First-principles data

CO adsorbed on bare Au(111), coverage 0.86 per nm², intact | vdW-DF2 (remark: the real surface's reconstruction is left out) | shortest adsorbate–surface C–Au distance: 2.10 Å